DFT results

AlTiO3 [#156] by PBE+D3(BJ) => mean atomic volume 10.7 Å3/atom